Simulation summary

barium stannate (BaSnO3) in Cmcm was studied in r2SCAN meta-GGA, where its highest zone-center phonon frequency of the computed cell equals 650.1 1/cm.
Within HSE06 hybrid DFT, LuSbO4 in C2/c is found to have a highest zone-center phonon frequency of the computed cell of 761.9 1/cm.
SbLaO3 in R3m was studied in CHGNet 0.3.0 (machine-learned potential), where its highest zone-center phonon frequency of the computed cell equals 594.5 1/cm.
InSbTeSSe in Pm was studied in rVV10, where its highest zone-center phonon frequency of the computed cell equals 281.3 1/cm.